Computed values

formula	space group	case	method	remark	result
orthorhombic Ga<sub>3</sub>Al<sub>3</sub>N<sub>5</sub>P	Pmm2, No. 25	uniaxial [010] strain of -1.5%, laterally clamped	r2SCAN-L	doubtful: the average over energy may be far from the value at the Fermi level itself, and can even change the other way	density of states N(E) averaged over approximately E<sub>F</sub> ± 0.4 eV 0.032 states/eV per atom
monoclinic BaCaCo<sub>2</sub>O<sub>8</sub>	C2, No. 5	-	DFT-PBEsol	-	density of states N(E) averaged over approximately E<sub>F</sub> ± 0.4 eV 0.428 states/eV per atom; spin polarisation in the vicinity of the Fermi level -76.12 %; highest spin magnetic moment among all atomic sites 0.650 μB
orthorhombic AgCuHgGeSe<sub>4</sub>	Ama2, No. 40	uniaxial [100] strain of +2.4%, laterally clamped	WC	-	density of states N(E) averaged over approximately E<sub>F</sub> ± 0.4 eV 0.437 states/eV per atom
trigonal SnGePb<sub>10</sub>	P3m1, No. 156	-	DFT (r2SCAN)	-	density of states N(E) averaged over approximately E<sub>F</sub> ± 0.4 eV 0.258 states/eV per atom